formula & space group & case & theory & linear thermal expansivity at 300 K by molecular dynamics using an interatomic potential corrected by density functional theory [ppm/K] \\
\hline
antimonyl bromide & C2/m & temperature: 800 & PET-MAD corrected by r2SCAN+D4, by classical dynamics at 300 K & 24.1 \\